According to HSE, the (100) face of BaPd2P4 [I4/mmm, tetragonal] (thickness t = 10.2 Å) has a WF of 4.29 eV. According to r2SCAN+D3(BJ), a two-dimensional (2D) nanosheet of Hf2TiSe2Te4 [C2/m, monoclinic] (2 layers thick) has a WF of 5.02 eV.